Simulation summary

| formula | symmetry | method | result |
|---|---|---|---|
| orthorhombic TaNbAsBi | Pmm2 | PET-OMAD-S (machine-learned potential) | B0 141 GPa |
| trigonal HfTi3Zn2 | P-3m1 | MACE-MPA-0 (machine-learned potential) | volume per atom 17.0 Å³/atom |